{"compound": "gaseous ZnMe(nBu)", "system": "name: butyl(methyl)zinc", "method": "PBE0-D3(BJ)//ωB97X-D3(BJ)", "remark": "not checked against measurements", "adiabatic IE [eV]": 8.12}
{"compound": "gaseous SeMe(iPr)", "system": "name: isopropyl(methyl)selenium", "method": "CCSD(T)//ωB97X-D3(BJ)", "remark": "not checked against measurements", "adiabatic IE [eV]": 8.10}
{"compound": "gaseous CCl3I", "system": "name: trichloroiodomethane", "method": "ωB97M-V//ωB97X-D3(BJ)", "remark": "not checked against measurements", "ionization energy (adiabatic, cation in loosely held pieces) [eV]": 9.29, "EA (vertical) [eV]": 0.57, "adiabatic electron affinity [eV]": 1.73}
{"compound": "gaseous Rh(allyl)2", "system": "name: bis(allyl)rhodium", "method": "ωB97M-V//ωB97X-D3(BJ)", "remark": "not checked against measurements", "adiabatic IE [eV]": 6.28, "EA (vertical) [eV]": 1.16, "adiabatic electron affinity [eV]": 1.47, "anion vertical electron detachment energy (VEDE) [eV]": 1.53}